Computed values

At the r2SCAN level, IrAlPdO6 (P-31c, trigonal) shows a states at Fermi level with spin-orbit coupling of 0.31 per eV per atom.